We ran r2SCAN+rVV10 on amorphous As38S33Se29 (remark: a learned potential made the glass) and found that its density (d) is 3.693 g/cm^3, its elastic modulus is 14.2 GPa, its mean coordination number (MCN) is 2.38, its average bond length is 2.346 Å and its energy of formation ΔE_f is -0.0474 eV per atom.
When melt-quenched amorphous 75TiO2-25BaO (mol%) is calculated with r2SCAN+rVV10 (remark: a learned potential made the glass), the density (d) is 4.395 g/cm^3, the elastic modulus is 88.4 GPa, the average coordination number of the cations is 6.24, the average bond length is 2.242 Å and the energy of formation ΔE_f is -3.37 eV per atom.